Formula, Space group, System, Functional, Remark, Result
(101)-oriented alpha-cristobalite SiO2 with a surface concentration of 4.9 NH2/nm2, -, "reaction N-H* + MgCp2 → N-Mg(C5H5)* + CpH (first ligand exchange), 1.63 nm² cell", r²SCAN+rVV10, "the surface is metastable, as it has a lower form", "μ_after − μ_before for the surface in this step (per cell, outward component, without any gaseous product) -0.50 e Å"
ZrC, #225, substitutional Cd impurity at the C site, r²SCAN, not checked against measurements, solution energy of Cd relative to bulk Cd and diamond 5.18 eV
4H-SiC, #186, "complex formed by a substitutional N impurity at the C site and C on the Si site, 4H polytype, charge 0, Cs symmetry, local vibrational mode: the highest of 3, mostly of atoms other than the defect's C and N, in a phonon gap", HSE06 at r²SCAN's lattice, "its lab check passed, but had no case like this", harmonic vibrational frequency 722 cm⁻¹
short-circuited Ru(0001)/Pca2_1-HfO2(111)/Ru(0001) heterostructure, -, "6 cation planes thick, hcp Ru strained to fit the film, abrupt single-domain model, polarization counted from cubic fluorite, polarized from bottom to top, with one O vacancy just above cation plane 5 from the bottom (by its place in the cubic fluorite), on a site that is fourfold in the bulk, one per 45 Å², neutral cell", r²SCAN+rVV10, not checked against measurements; includes a slide or shear of the stack, uncorrected vacancy formation energy referenced to O2 at 0 K 6.35 eV
reaction Rh(acac)(cod)* → Rh(cod)* + acac* on Rh(211) precovered with 11.2 H per nm², -, "1.78 nm² cell, acac: acetylacetonate, cod: 1,5-cyclooctadiene", rev-vdW-DF2, "this method missed its lab check on clean surfaces' barriers; the clean surface was searched harder than the layer; only an estimate, as no saddle converged", difference in gas-referenced transition-state energy between the covered and clean surfaces (covered − clean) 1.34 eV
Ge(100)-2×1 with the dangling bond of every dimer atom saturated by one F, -, "etch step (*Ge)2(*GeF)GeF + MeOH(g) → (*Ge)2(*GeF)Ge(OCH3) + HF(g) (MeOH replacing F), 1.28 nm² cell", r²SCAN+rVV10, "its k-points omit Γ, so the gap may be too wide", "vacuum-aligned HOMO level of the starting slab -7.30 eV; lowest unoccupied level of the slab relative to the vacuum level before reaction -5.94 eV; E_HOMO of the reacted slab (E_vac = 0, any gas product removed) -6.78 eV"
a single Sb adatom on Mo(100), -, -, transition-state theory on PBEsol, "the same calculation in r2SCAN+rVV10 missed its lab check on barriers; probably depends on the cell's size; the prefactor is assumed, and may be tenfold off", rate per path of the adatom exchange mechanism with a surface-layer atom at 25 °C 4.1e-17 s⁻¹; rate per path of the adatom exchange mechanism with a surface-layer atom at 100 °C 2.7e-11 s⁻¹; rate per path of the adatom exchange mechanism with a surface-layer atom at 250 °C 0.00012 s⁻¹; rate per path of the adatom exchange mechanism with a surface-layer atom at 400 °C 0.56 s⁻¹
GeSe with an amorphous structure, -, "reaction Ge-Ge + HF → Ge-F + H-Ge of one molecule with one Ge-Ge bond, at one 2.62 Å bond picked for a low transition state, with the attacked Ge bonded to 2 Se and 2 Ge, and the leaving Ge to 1 Se and 2 Ge at angles of 81° and 101° to the bond", PBE0-D3(BJ) on r²SCAN+rVV10 geometries, not checked against measurements; a learned potential made the glass, energy of the molecular precursor state relative to the gas-phase molecule plus the empty glass 0.35 eV